Task: estimate the r²SCAN+rVV10 result for amorphous (ZrO2)0.497(TiO2)0.328(HfO2)0.116(Y2O3)0.058 (remark: a learned potential made the glass; this method failed its lab check; its conductivities tend to be low).
Answer: diffuson thermal conductivity (Allen-Feldman) at 300 K 0.986 W/(m·K) and heat diffusivity at 300 K 0.392 mm²/s

Task: estimate the r²SCAN+rVV10 result for amorphous Al0.55B0.45O1.286N0.143 (remark: a learned potential made the glass).
Answer: ρ 2.618 g/cm3, E 106.669 GPa, average cation coordination number 3.905, mean bond length 1.672 angstrom and per-atom formation energy -2.694 eV atom⁻¹